K$_2$VAs$_2$ (Ibam, No. 72) was studied in r²SCAN+rVV10 shifted to the HSE06 gap, where its index of refraction for a-polarized light (589 nm) equals 2.59, its refractive index n$_b$ at 589 nm equals 2.53 and its refractive index along the c axis at 589 nm equals 3.46.
Within r2SCAN, Y$_8$As$_3$PS$_4$ (R-3m, No. 166) is found to have a B$_0$ of 89 GPa.